Calculated properties

FeS (No. 129), 2D form, 4-layer stack by DFT-LDA (remark: doubtful) → density of states N(E) averaged over approximately E_F ± 0.2 eV 0.503 states/eV per atom
HfMoN2 (No. 187), (11-20) slab, thickness t = 4.5 Å by GGA-PBE → density of states N(E) averaged over approximately E_F ± 0.2 eV 0.582 states/eV per atom
half-Heusler MgCuBi, (110) slab, thickness t = 6.7 Å by PBE+D3(BJ) → density of states N(E) averaged over approximately E_F ± 0.2 eV 0.335 states/eV per atom
Ga (No. 64), (010) slab, thickness t = 7.6 Å by GGA-PBEsol → density of states N(E) averaged over approximately E_F ± 0.2 eV 0.578 states/eV per atom